[MACE-MPA-0 (machine-learned potential)] HfZrTi2O8 (space group No. 115): volume = 10.9 Å³/atom